First-principles data

Mn2RuC6N6 (space group P-31m), neutral Mn vacancy, 30-atom cell, from the pure elements
functional: PET-OMat-S (machine-learned potential)
defect formation energy: 1.52 eV

CuGa5O8 (space group F-43m), neutral H interstitial, 28-atom cell, from the pure elements
functional: DFT (PBEsol)
defect formation energy: 0.90 eV

Ni₃In₂Bi (space group P-6m2), neutral antisite Ni on the Bi sublattice, 36-atom cell, from the pure elements
functional: DFT (PBEsol)
defect formation energy: 0.76 eV

FeNi5 (space group Amm2), neutral Fe vacancy, 36-atom cell, Fe-rich
functional: PET-OMat-S (machine-learned potential)
defect formation energy: 1.69 eV

Hf9In2Al (space group P4/mmm), neutral In vacancy, 24-atom cell, from the pure elements
functional: hybrid DFT (HSE06)
remark: doubtful: it includes the strain energy of another functional's geometry
defect formation energy: 3.74 eV

LaZnAl₂Si (space group I4mm), neutral antisite La on the Al sublattice, 25-atom cell, from the pure elements
functional: WC
remark: doubtful: it includes the strain energy of another functional's geometry
defect formation energy: 1.67 eV

ordered InTe₀.₅Se₀.₅, neutral antisite Te on the Se sublattice in a sheet, 36-atom cell, from the pure elements
functional: DFT (r2SCAN)
defect formation energy: 0.30 eV

Cs₂RbInI₄ (space group P2/m), neutral In vacancy, 32-atom cell, from the pure elements
functional: hybrid DFT (HSE06)
remark: doubtful: it includes the strain energy of another functional's geometry
defect formation energy: 1.52 eV

Mo₂NiAl₉ (space group P1), neutral antisite Mo on the Al sublattice (site 5 of 5), 36-atom cell, from the pure elements
functional: DFT (r2SCAN)
defect formation energy: 0.63 eV

Rb₂ThCl₂I₄ (space group C2/m), neutral interstitial O, 36-atom cell, from the pure elements
functional: r²SCAN+rVV10
remark: doubtful: it includes the strain energy of another functional's geometry
defect formation energy: -0.98 eV

RuFeIr₄ (space group Pmmm), neutral Ru vacancy, 36-atom cell, from the pure elements
functional: optB88-vdW
remark: doubtful: it includes the strain energy of another functional's geometry
defect formation energy: 2.28 eV

Ba3MgTaNbO9 (space group P3m1), neutral Ba vacancy (site 1 of 3), 30-atom cell, from the pure elements
functional: BLYP
remark: doubtful: it includes the strain energy of another functional's geometry
defect formation energy: 8.68 eV